amorphous SiO2 with 4.1 OH/nm², tricarbonyl(2,3-dimethylbutadiene)ruthenium adsorbed on a full inhibitor layer of bis(dimethylamino)dimethylsilane (bound by SiMe2(NMe2)2 + H* → SiC4H12N* + C2H7N; 2.1 per nm²), cell footprint 1.45 nm²
functional: optB88-vdW//r2SCAN+rVV10
remark: not checked against measurements; one patch of a glass that a learned potential made; the slab has a lower form
molecular adsorption energy (negative if bound): -1.02 eV